[optB86b-vdW on r²SCAN geometries] AlTiN2 (I41/amd), vacancy-assisted Ni migration, ordered compound, not a random alloy, X_N–V_N pair (X = migrating atom) (remark: not checked against measurements): solute–vacancy binding energy (positive = attractive) = 0.83 eV
[PBEsol on r²SCAN geometries] TaN (P-6m2), vacancy-assisted Ag migration, replacing tantalum, with a tantalum-site vacancy as its partner (remark: not checked against measurements): solute–vacancy binding energy (positive = attractive) = 0.61 eV